Calculated properties

IrRhZnAl (F-43m) | DFT (PBEsol) | heat of formation -0.69 eV atom⁻¹